Simulation summary

Crystal; Space group; Method; Remark; Highest polar longitudinal frequency [cm-1]
BaAu2S2; I41/amd; r2SCAN and r2SCAN+rVV10; -; 362
Ba2MnSe2F2; P-4m2; r2SCAN and HSE06; -; 355
LaHBr2; P63/mmc; r2SCAN and r2SCAN+rVV10; -; 1124
Pb2VO2F5; P-1; r²SCAN; -; 953
double perovskite Sr2HoNbO6; -; r²SCAN; -; 707
MnSe2O5; C2/c; r2SCAN+U and HSE06; -; 912
La3CdAlS7; P6_3; r²SCAN; -; 480
terbium chromate(V); I4_122; r2SCAN+U and HSE06; -; 947
BaYAgO3; P2_1/m; r²SCAN; -; 615
Ruddlesden-Popper Sr3Mn2O7; -; r2SCAN+U and PBEsol+U; -; 688
BiSb3Te6; P2_1/m; r2SCAN and r2SCAN+rVV10; -; 173
La2MgNbO6; P21/c; r2SCAN and HSE06; -; 677
Ba2ZnV2O8; P2_1/c; r²SCAN; -; 948
BaLaCuTe3; Cmcm; r2SCAN and r2SCAN+rVV10; -; 180
defect chalcopyrite zinc indium telluride; -; r2SCAN and r2SCAN+rVV10; -; 194
ZrPN3; C2/c; r²SCAN; -; 1150
defect chalcopyrite cadmium indium telluride; I-4; r2SCAN and r2SCAN+rVV10; -; 185
Ag2CdSiS4; Pmn21; r²SCAN; -; 542
half-Heusler TiCoAs; F-43m; r²SCAN; -; 361
LuY7O12; I212121; r²SCAN; -; 622
Ba2LaGaS5; P-1; r2SCAN and r2SCAN+rVV10; -; 389
ScV2O6; Cm; r2SCAN+U and HSE06; -; 1065
Y4N2Se2S; C2/m; r²SCAN; -; 694
Bi4MgO8; P-1; r²SCAN; -; 600
Mn2O(PO4); Pnma; r2SCAN+U and HSE06; -; 1208
C4H6FKN2O6S; P-1; r2SCAN and r2SCAN+rVV10; -; 3639
AgBiCr4O14; I4; r²SCAN; has imaginary modes; 1053
LiEu2(CN2)Br3; Fd-3m; r2SCAN and HSE06; -; 2086
NaGdTiO4; P4/nmm; r2SCAN and HSE06; -; 912
beta-V2O5; P21/m; r2SCAN and r2SCAN+rVV10; -; 1123
SrLa2O4; Pnma; r²SCAN; -; 568
CuGa3P2Se2; P-4m2; r²SCAN; -; 384